Computed values

Crystal; Space group; Case; Functional; Remark; Result
a-SiO₂ with 4.1 OH/nm²; -; etch step (*O)2SiF2 + HF(g) → (*O)SiF3 + *OH (HF breaking the Si-O back bond, with a neighbouring group of the surface as the proton's relay), bonded neighbors of one Si in the initial state: F (1.58 Å), F (1.58 Å), O (1.59 Å), O (1.61 Å), lateral cell area 1.45 nm²; r2SCAN+rVV10; "one patch of a glass that a learned potential made; one site of one small amorphous model; the surface is metastable, as it has a lower form"; zero-point energy correction to the reaction energy, from separated reactants to product 0.10 eV
SiH₂F₂ + BH₃ → SiH₃F + BH₂F ligand-exchange transition state in the gas phase; -; on the singlet potential energy surface; ωB97X-D3(BJ); -; "imaginary-mode wavenumber (magnitude) 199 cm⁻¹; bond length d_Si–B of the additional bond between the two reacting species 2.36 Å; order of the additional silicon-boron bond between the two reacting species from Mayer analysis 0.20; sum of Hirshfeld charges on the atoms of the first reactant 0.09 e"
amorphous In-Ga oxide (In:Ga = 1:2); -; "Ga atom (neighbours O at 1.82, 1.83, 1.84 and 1.97 Å; nearest metal Ga at 3.07 Å; 2.31 Å from the defect) at interstitial H (charge +1; as a hydroxyl; nearest metals Ga at 2.3 Å, In at 2.6 Å, In at 2.6 Å, Ga at 2.7 Å and Ga at 2.7 Å)"; LAK ΔSCF on r2SCAN geometries; "not checked against measurements; a learned potential made the glass; without the cell's charged background, about 0.2 eV higher per unit of positive charge"; gallium 2p core-level binding energy minus its mean value in the film without defects 0.17 eV
clean gold (111) surface; -; ordered monolayer of the carboxylic acid C12H25NO2 (R-COOH → RCOO* + ½ H2, R = 11-aminoundecyl), packing density 4.58 molecules/nm², 1 per supercell; BEEF-vdW on rev-vdW-DF2 geometries; "not checked against measurements; without the herringbone reconstruction"; "monolayer formation energy per molecule from the uncoated substrate and the vapor (negative values favorable) -0.26 eV; surface work function prior to functionalisation 5.34 eV"
HZO; Pc; silver substitutional on hafnium (Ag_Hf), polar orthorhombic phase, Hf and Zr in alternate (001) planes, charge +1, spin 1, about C1 symmetry, nucleus: O with 2 Zr at 2.10 to 2.11 Å, 1 O at 2.19 Å and 1 Hf at 2.67 Å, 4.67 Å from the atom with the most spin; r2SCAN on HSE06 geometries; "a lower, rearranged state exists; in a test radical the isotropic part was over 25% off the all-electron value"; "isotropic part of the ¹⁷O hyperfine tensor -38.1 MHz; ¹⁷O dipolar hyperfine coupling T (A∥ = a_iso + 2T) -43.2 MHz"
amorphous phase of In-Ga-Zn-O with 3:2:1 cation stoichiometry; -; "O atom (bonded to 2 In and 1 Ga; 2.88 Å from the defect) at an O vacancy holding one H (charge +1; as H on metal; the missing O was bonded to 2 In and 1 Ga; nearest metals Ga at 1.8 Å, In at 2.2 Å, In at 2.3 Å, In at 3.6 Å and Ga at 3.7 Å)"; HSE06 on r2SCAN geometries; "such values missed their lab check; a learned potential made the glass"; nuclear quadrupole coupling constant C_Q of ¹⁷O 5.67 MHz
amorphous In-Ga-Zn oxide (In:Ga:Zn = 2:3:1); -; "O atom (bonded to 1 In and 2 Ga; 3.31 Å from the defect) (the lower in coupling of 2 such) at interstitial H (charge -1; as a hydroxyl; nearest metals Ga at 2.4 Å, Ga at 2.5 Å, In at 2.6 Å, Ga at 2.8 Å and In at 3.2 Å)"; LAK on r2SCAN geometries; "such values missed their lab check; a learned potential made the glass; the structure isn't a minimum in HSE06; metals trap two of the electrons, and in HSE06 such forms are almost never as stable as charge +1"; nuclear quadrupole coupling constant C_Q of ¹⁷O 4.72 MHz
β-gallium(III) oxide; C2/m; indium–vacancy complex (In_Ga–V_O), charge +1, spin 1/2, on the Ga site with 4 O at a mean 1.84 Å and the O site with 3 Ga at a mean 1.91 Å, about Cs symmetry, nucleus: O with 3 Ga at 1.85 to 1.90 Å, 3.37 Å from the atom with the most spin, mean of 2 alike; DFT-HSE06; this charge is never the stable one; "isotropic part of the ¹⁷O hyperfine tensor -17.3 MHz; ¹⁷O dipolar hyperfine coupling T (A∥ = a_iso + 2T) -3.03 MHz; ¹⁷O nuclear quadrupole coupling e²Qq/h 6.97 MHz; ηQ 0.21; spin-up minus spin-down electron count in the atom's Voronoi cell 0.024 electrons; integrated s spin density inside the atomic PAW sphere 0.002 electrons"
Pt(MeCp)Me3 adsorbed on bare monoclinic HfO2(001); -; associative (non-dissociative) adsorption at 0.95 nm⁻²; RPBE-D3//r2SCAN+rVV10; "not checked against measurements; partly dissociated, with a bond stretched by over 18%; the surface is metastable, as it has a lower form; a bond of the surface opens"; E_slab+ads − E_slab − E_ads,free -1.83 eV
interfacial N dangling bond backed by two Si and one Ga, with H added, in Si₃N₄ on the polar faces of GaN; -; amorphous Si₃N₄ on GaN(0001) (Ga face), interface no. 1, 1.4 Å from the interface into the Si₃N₄; DFT-HSE06; "one site in one model; a lower structure may be missing; not checked against measurements"; "binding energy with respect to free atomic hydrogen for a mid-gap Fermi level in GaN (positive means favourable) 3.80 eV; BE w.r.t. free H atom (positive = bound, EF at GaN CB edge) 2.20 eV"
intermediate of the gas-phase ligand exchange Ta(N(CH3)2)5 + Al(CH3)3 → Ta(N(CH3)2)4(CH3) + Al(N(CH3)2)(CH3)2; -; singlet state, after bond formation but before bond cleavage; ωB97X-D3(BJ); -; "d(Al–N) for the bond formed by the reaction 1.94 Å; MBO of the Al–N bond that forms in the reaction 0.61"
Al(CH₃)Cl₂* → AlCl₂* + CH₃* on the Al/Cu-terminated η2-CuAl(001) surface, indexed with b < c < a; -; -; harmonic transition-state theory on r2SCAN+rVV10//rev-vdW-DF2; the same calculation in rev-vdW-DF2 missed its lab check on barriers; "log10 of the forward rate constant in s⁻¹ at 200 °C 5.0; log10 of the forward rate constant in s⁻¹ at 300 °C 6.3; log10 of the forward rate constant in s⁻¹ at 400 °C 7.3; log10 of the reverse rate constant in s⁻¹ at 300 °C, per site at unit coverages 9.7; log10 of the reactive sticking coefficient at 300 °C 0.0"
Hf₀.₂₅Zr₀.₇₅O₂ in the tetragonal P42/nmc structure with Y replacing 6.25% of the cations, charge-balanced by vacancies on 1.56% of the O sites; -; fully relaxed Zr₂₃Hf₇Y₂O₆₃ supercell, one special quasi-random structure; DFT (LDA); the same calculation in r2SCAN+rVV10 missed its lab check; energy difference from the polar Pca2_1 phase, E − E(Pca2_1) -9.7 meV per formula unit
bare W(110) surface; -; "surface W atom (bonded to 10 W, and to N and Ta of the adsorbate; 0.2 Å above the adsorbate-free surface's top heavy atom; one of 2 alike) beside intact adsorbed Ta(NMe2)5, areal coverage of 0.88 per square nanometer"; r2SCAN on r2SCAN+rVV10 geometries; "partly dissociated, with a bond stretched by over 18%; at best metastable, as a reacted form is lower"; "Bader charge on W in the ground state 0.15 e; Bader atomic charge q(W) in the core-hole final state, hole charge counted -0.45 e; initial-state W 4f7/2 CLS range over like atoms (max − min) 0.06 eV"
tungsten interfacial diffusion at the coincidence-lattice interface of Cu(111) against Si₃N₄(0001) in its β phase; -; 9:1 coincidence cell, rotation angle 0°, Si₃N₄ strained by -0.3% and -0.3%; DFT-r2SCAN; "this method missed its lab check; an idealized interface"; "excess energy of W on a substitutional site over the most favorable W configuration there 0.00 eV; energy of the W_Cu–V_Cu pair relative to the most stable W state there 0.55 eV; ΔE of the W interstitial or interstitialcy vs. the most stable W configuration there 0.43 eV"
O vacancy decorated with 2 H atoms in the interfacial region of Al₂O₃ on GaN(0001); -; amorphous Al₂O₃ on GaN(0001) (Ga face), interface no. 1, 1.1 Å from the interface into the Al₂O₃; DFT-r2SCAN; "one site in one model; this method missed its lab check"; "bond length O-H (q = +2) 0.973 Å; ν̃_harm(O-H), charge state +2 3657 cm⁻¹; anharmonic ν(O-H), q = +2 3486 cm⁻¹; harmonic O-D stretching-mode wavenumber in the +2 charge state 2662 cm⁻¹; anharmonic O–D stretching-mode wavenumber (q = +2) 2571 cm⁻¹"
tantalum metal; Im3̄m; kink in the step along [001] on the (110) surface, derived from the unreconstructed high-index (14 7 1̄) face with one kink every 11.5 Å and 7.0 Å wide terraces; DFT-PBEsol; -; "drop in kink creation energy on geometry optimisation 2 meV; excess broken bonds per kink over a straight step (bond length ≤ 3.41 Å) 1"
Ge dangling bond back-bonded to three O atoms near the GeO₂/Ge(001) interface; -; 3.7 Å into the amorphous GeO2 from interface 2, total charge 0, reaction: Ge-H + HCl → Ge-Cl + H2; r2SCAN + transition-state theory with a kT/h prefactor; "one path at one site in one model; an end point may not be fully relaxed; the reactants have a lower arrangement; not checked against measurements"; "log₁₀ of the forward reaction rate (s⁻¹) including zero-point energy at 125 °C -15.9; log₁₀ of the forward reaction rate (s⁻¹) including zero-point energy at 400 °C -3.9"
surface reaction CHCHCCHO_ads → CHCHCCO_ads + H_ads on single-crystal Rh(100); -; -; harmonic transition-state theory on rev-vdW-DF2; this method missed its lab check on barriers; "log10 of the forward rate constant in s⁻¹ at 200 °C 6.9; log10 of the forward rate constant in s⁻¹ at 300 °C 8.1; log10 of the forward rate constant in s⁻¹ at 400 °C 8.9; log10 of the reverse rate constant in s⁻¹ at 300 °C, per site at unit coverages 7.2"
IGZO; P2/m; gallium–oxygen complex (Ga_Zn–Oᵢ), ordered cation arrangement, net magnetization 0 μB (q = +1), 1 μB (q = 0), local-minimum rather than ground-state structure for q = +1; HISS; "a lower electronic state was found; one charge is never the lowest (negative U); the pair isn't bound at some charges; one vibration describes it poorly; such barriers missed their lab check, and real ones can be far lower"; Eb,p (classical, CC diagram, q = 0 before capture) 0.07 eV
in-plane P diffusion along the coincidence interface between Ir(111) and Si-terminated 3C-SiC(111); -; 4:3 coincidence cell, rotation angle 30°, SiC strained by 1.9% and 1.9%; RPBE; "the same calculation in r2SCAN missed its lab check; an idealized interface"; "Em of the P–vacancy complex on Ir sites, ∥ [1̄01] 1.90 eV; Em of the P–vacancy complex on Ir sites, ∥ [12̄1] 1.90 eV; phosphorus interstitial or interstitialcy migration barrier in the [1̄01] direction 1.34 eV; phosphorus interstitial or interstitialcy migration barrier in the [12̄1] direction 1.34 eV"
C₂H₅ adsorbate on Ni₂Al₃(101̄1), Al-terminated; -; -; optB88-vdW//rev-vdW-DF2; the same calculation in rev-vdW-DF2 missed its lab check; formation energy ΔEf with respect to gaseous CH₄ and H₂ 0.40 eV
gaseous Hf(OMe)4(NMe3)⁺; -; doublet, in loosely held pieces, cation of: tetramethoxo(trimethylamine)hafnium; ωB97X-D3(BJ); -; "d_min(Hf–O) 1.905 Å; R_Hf–N 3.664 Å"
ZnF₂(110) facet; -; reaction Zn* + 2 F* + THF(g) → Zn vacancy + ZnF2(THF)(g) at a top Zn atom (originally bonded to 5 F), periodic surface cell, 1.65 nm² in area; r2SCAN+rVV10; not checked against measurements; ΔE_rxn per atom removed (overall reaction) 3.13 eV
HCOOH* dissociation to COOH* and H* on the Ir(111) surface with 1.9 preadsorbed EtCp ligands per nm²; -; slab area 1.61 × 10⁻¹⁴ cm² per cell; RPBE//rev-vdW-DF2; not checked against measurements; reaction energy relative to isolated adsorbed species, without coadsorbate interactions -0.75 eV
IrSi; Pnma; Cu migration by the vacancy mechanism, on Ir's site, paired with a vacancy of Ir, axes b < a < c, rich limits set by the pure elements or spontaneous vacancies, ignoring other compounds; DFT-r2SCAN; "this method missed its lab check; an upper bound; diffusion in real samples may be far faster"; "Ea for diffusion, equilibrium cv, Ir-rich 4.94 eV; Ea for diffusion, equilibrium cv, Si-rich 3.48 eV"
(2×1) Si₀.₅Ge₀.₅(100) with one hydrogen atom chemisorbed on each atom of the surface dimers; -; etch step (*Ge)2(*SiH)Ge(OH) + H2O(g) + H2O(g) → (*Ge)(*SiH)Ge(OH)2 + *GeH + H2O(g) (H2O breaking the Ge-Ge back bond, with a second H2O as the proton's relay), simulation box with 1.22 nm² in-plane area; r2SCAN+rVV10; one random arrangement of the alloy; "r(Ge–O) (newly formed bond, product) 1.80 Å; r(Ge–H) (newly formed bond, product) 1.53 Å"
gallium(III) nitride; -; phosphorus–vacancy complex (P_N–V_Ga), spin magnetic moments of 1 and 0 μB in charge states 0 and -1, respectively; DFT-r2SCAN; "the same atoms are lower as another defect; it has rearranged away from the named sites; one charge would lose its carrier to a band; such values missed their lab check"; relaxation energy in charge state 0, from the equilibrium geometry of charge state -1 1.93 eV
rhombohedral LAO; R3̄c; nitrogen substitutional on oxygen (N_O), spin magnetic moments of 1 and 0 μB in charge states +4 and +3, respectively; DFT-r2SCAN; "it has rearranged away from the named sites; one charge would lose its carrier to a band; such energies were too low in their lab check"; "vertical luminescence energy for conduction-band electron capture, initial defect charge +4 3.32 eV; vertical photoionisation energy for hole release from charge state +4 1.07 eV"
reaction of WBr₅ with H₂O₂ to form W(OOH)Br₄ and HBr in the gas phase; -; -; transition-state theory with Eckart tunneling on r2SCAN-D4//ωB97X-D3(BJ); "the same calculation in ωB97M-V missed its lab check on rates; strong spin-orbit coupling is left out"; "log₁₀ of the second-order rate constant (cm³ molecule⁻¹ s⁻¹) in the infinite-pressure limit at 100 °C -14.8; log₁₀ of the second-order rate constant (cm³ molecule⁻¹ s⁻¹) in the infinite-pressure limit at 200 °C -14.8; log₁₀ of the second-order rate constant (cm³ molecule⁻¹ s⁻¹) in the infinite-pressure limit at 300 °C -14.7; log₁₀ of the second-order rate constant (cm³ molecule⁻¹ s⁻¹) in the infinite-pressure limit at 400 °C -14.6"
a 3-atom Zn cluster on Co(0001); -; lowest form found, unreacted with the surface; RPBE; "the same calculation in r2SCAN+rVV10 missed its lab check; a much lower form may have been missed"; "average adatom–adatom binding energy per atom of the cluster, isolated-adatom reference (positive = attractive) 0.05 eV; E_detach (one atom to an isolated adatom) 0.12 eV; energy per atom relative to the bulk metal -0.23 eV; per-atom atomization energy of the supported cluster, to free atoms and the bare surface 0.97 eV"
Ge(100)-(2×1), with one OH and one H on each dimer, and every OH on the same side of the row; -; "surface O atom (bonded to Ge, and to Zn of the adsorbate; level with the adsorbate-free surface's top heavy atom) beside the adsorbed product of the step O-H* + ZnEt2 → O-ZnEt* + C2H6, coverage 0.78 per nm²"; HSE06 ΔSCF on r2SCAN+rVV10 geometries; "its lab check passed, but had no case like this; the product may have lower forms"; binding energy Eb of the oxygen 1s level with respect to the vacuum level of the surface without adsorbates (calibrated to one measured line) 534.21 eV